DFT results

At the BLYP level, a neutral Pt-on-Na antisite (15-fold site) in sodium ruthenium platinum antimonide (Na4RuPtSb4) in P-1, #2 (30-site supercell, all Δμ = 0 relative to the elemental phases) (remark: doubtful: it includes the strain energy of another functional's geometry) shows a defect formation enthalpy ΔHf of 1.01 eV.